crystal & case & functional & remark & result \\
\hline
indium zinc oxide (amorphous, 2 In per 1 Zn) & O atom (bonded to 3 In and 1 Zn; 3.72 Å from the defect) at an O vacancy (charge +2; the missing O was bonded to 3 In; nearest metals In at 2.1 Å, In at 2.5 Å, In at 2.8 Å, Zn at 3.0 Å and Zn at 3.3 Å) & HSE06 on r2SCAN geometries & such values missed their lab check; a learned potential made the glass; includes a lasting rearrangement of the glass & ¹⁷O quadrupole coupling constant (C_Q) 3.70 MHz \\
the aqueous cleavage of the Zn-O bond of Zn(OH)(H2O)2-OIn(OH)2(H2O) (a cluster model of an oxide of In, Ga, Zn or Sn, such as IGZO or ITO) by HF with H3O⁺ & 3 further explicit waters, etchant at 1 mol/L, its parts already together, a path on which the metal first binds the new group & r2SCAN-D4/SMD//B3LYP-D4 & this method missed its lab check; the change with temperature is unreliable; the metal has fewer neighbors than in many solids, so may react far more easily than its film; the metal may hold too few waters; ωB97M-V's barriers on metals are below measured ones; forms with a further bridge, which can be much lower, were left out & log10 k (Eyring, per bond, k in s⁻¹, 80 °C, 1 M preassociated etchant) 8.3 \\